MoFe3B4 in Pm / PET-OMat-S (machine-learned potential) / volume: 8.7 Å³/atom
MgNa2I4 in Cmmm / optB88-vdW / hole mass (harmonic mean over directions): 0.784 m_e
ordered MnAl1.5Ga1.5 in C222, -1.2% biaxial strain in the (001) plane / r2SCAN / magnetic moment: 0.49 μB/atom
InAl2As3 in Imm2, +2% uniaxial strain along [001] / HSE06@PBE / calculated band gap: 1.71 eV